First-principles data

| crystal | symmetry | system | method | remark | result |
|---|---|---|---|---|---|
| tetragonal Ba$_2$In | I4/mcm | - | HSE06 | - | volume per atom 49.5 A^3/atom |
| tetragonal MgCd$_4$SeS$_4$ | I-4 | - | GGA-PBEsol | - | E$_f$ -0.78 eV per atom |
| BaSrCaFeO5 | Imm2 | at 4 GPa | GGA-PBEsol | - | mean density of states in a window of roughly ±0.2 eV centred on E$_F$ 0.395 states/eV per atom; spin polarization P close to the Fermi level -88.40 %; largest local magnetic moment (spin contribution) 2.213 μB |
| rhombohedral PbHg$_2$ZnS$_4$ | R3m | in the CdHg$_2$ZnS$_4$ lattice | SCAN+rVV10 | - | computed E$_g$ (direct) 1.008 eV |
| cubic V$_2$CrFe | Fm-3m | - | RPA@PBEsol | doubtful: it includes the strain energy of another functional's geometry | E$_f$ -0.13 eV per atom |
| A15 V$_3$Ni | - | - | SevenNet-l3i5 (machine-learned potential) | - | volume per atom 12.8 A^3/atom |
| orthorhombic CdZnGe | Cmcm | - | LDA | doubtful: this method may have relaxed the cell to another structure than the given one | mean density of states in a window of roughly ±0.2 eV centred on E$_F$ 0.205 states/eV per atom |
| B2 PdIn | - | +2% biaxial strain parallel to (111) | LDA | without LO-TO splitting | maximum zone-center phonon frequency (no LO-TO splitting) 163 1/cm |